DFT results

DFT (r2SCAN) predicts that rhombohedral Y3ScO6 [No. 148] (uniaxial strain ∥ [0001]: +3%) has a strain-induced change in total energy of 5.080 meV per atom and a uniaxial stress (tension positive) of 4.066 GPa.
DFT (PBEsol) gives triclinic Cr3Se4 [No. 2] (under biaxial strain of -1.5% in the (001) plane) a magnetic moment per atom of 0.00 Bohr magnetons per atom.
HISS gives orthorhombic HfTi2Fe3Ir3Ga3 [No. 44] a computed direct gap E_g,dir of 1.838 eV.
hybrid DFT (HSE06) gives pyrolusite (MnO2) (under biaxial strain of +0.75% in the (001) plane) a lattice constant a of 4.402 Å, a c-axis length of 2.843 Å, a density ρ of 5.241 g cm⁻³, an average nearest-neighbour interatomic distance of 1.868 Å, a shortest center-to-vertex distance in the Mn coordination polyhedron of 1.868 Å and a longest Mn bond length in the first coordination shell of 1.901 Å. Measurements on unstrained MnO2 (pyrolusite, P42/mnm) find a density of 5 g/cm³ (specific gravity). Measurements on unstrained MnO2 (rutile (β), P42/mnm) find a = 4.398 Å (298 K).
DFT (r2SCAN) gives trigonal La2Cu6In [No. 164] a heat of formation of -0.17 eV per atom.
DFT (LDA) gives monoclinic SrW2S6 [No. 12] (remark: doubtful: it includes the strain energy of another functional's geometry) a heat of formation of -0.94 eV per atom.
MGGAC predicts that monoclinic KLiTeBr4Cl2 [No. 5] (remark: doubtful) has a direction-averaged hole mass m_h (harmonic mean) of 3.335 m_0.
DFT (r2SCAN) gives cubic Cr3Co [No. 223] (uniaxial strain ∥ [001]: -0.8%) (remark: doubtful) an orbital part of the moment on the most strongly magnetic element of 0.062 μ_B, a strain-induced change in total energy of 1.059 meV per atom and a uniaxial stress (tension positive) of -3.715 GPa.